DFT results

## O2 adsorbed on the bare (110) facet of Nb, coverage 0.81 per nm², reacted: split into 2 × O (on Nb), 1 O-O bond opened
rev-vdW-DF2 results
shortest interfacial O-Nb bond, adsorbate O to substrate Nb: 2.03 Å